With r2SCAN+rVV10, we obtain for L10 PdZn (110) (P4/mmm, tetragonal) a work function of 4.50 eV.